DFT (r2SCAN) run on Sr₃WO₄F₄ (space group #121) finished: density = 5.10 g/cm³, energy above competing phases = 36 meV/atom, cohesive energy = 5.88 eV/atom
r2SCAN+rVV10 run on CsZnAs (space group #64) finished: density = 4.75 g/cm³, cohesive energy = 2.41 eV/atom
r2SCAN+rVV10 run on TlZnCrO₄(OH) (space group #62) finished: density = 5.99 g/cm³, energy above competing phases = -12 meV/atom, cohesive energy = 4.29 eV/atom
DFT (r2SCAN) run on ScGa₃Al₂ (space group #99) finished: density = 5.12 g/cm³, energy above competing phases = 18 meV/atom, cohesive energy = 3.61 eV/atom, states at Fermi level = 0.34 per eV per atom
DFT-PBEsol run on Ta₂CAs (space group #194) finished: density = 13.37 g/cm³, states at Fermi level = 0.31 per eV per atom
DFT (r2SCAN) run on CsAlSe₂ (space group #15) finished: density = 3.79 g/cm³, energy above competing phases = -109 meV/atom, cohesive energy = 3.73 eV/atom
DFT-PBE run on Sc₄RuCu (space group #97) finished: density = 4.77 g/cm³, energy above competing phases = 53 meV/atom, cohesive energy = 4.75 eV/atom, states at Fermi level = 1.53 per eV per atom
r2SCAN+D4 run on AlGeTe₃ (space group #162) finished: density = 5.32 g/cm³, energy above competing phases = -1 meV/atom
DFT (r2SCAN) run on SrPd₂H₃ (space group #139) finished: density = 7.08 g/cm³, cohesive energy = 3.29 eV/atom, states at Fermi level = 0.108 per eV per atom
r2SCAN+rVV10 run on GeI₃F (space group #160) finished: density = 4.15 g/cm³, energy above competing phases = 29 meV/atom, cohesive energy = 2.70 eV/atom
DFT (r2SCAN) run on AuZrN₂ (space group #194) finished: density = 8.87 g/cm³, energy above competing phases = 491 meV/atom, cohesive energy = 5.24 eV/atom, states at Fermi level = 0.92 per eV per atom
DFT (r2SCAN) run on Tl₂SrTe₂ (space group #164) finished: density = 6.41 g/cm³, cohesive energy = 3.11 eV/atom
DFT (r2SCAN) run on YbFeRuP₂ (space group #119) finished: density = 8.87 g/cm³, energy above competing phases = 39 meV/atom, cohesive energy = 4.87 eV/atom, states at Fermi level = 0.52 per eV per atom
DFT (r2SCAN) run on Ca2H2O (space group P-3m1) finished: density = 2.50 g/cm³, energy above competing phases = 56 meV/atom, cohesive energy = 3.97 eV/atom
DFT (r2SCAN) run on LaCo₃Ni₂ (space group #191) finished: density = 8.39 g/cm³, energy above competing phases = 101 meV/atom, cohesive energy = 4.61 eV/atom, states at Fermi level = 0.90 per eV per atom
DFT (r2SCAN) run on Th₃Ru₂Al₄ (space group #174) finished: density = 8.80 g/cm³, energy above competing phases = 24 meV/atom, cohesive energy = 5.57 eV/atom, states at Fermi level = 0.74 per eV per atom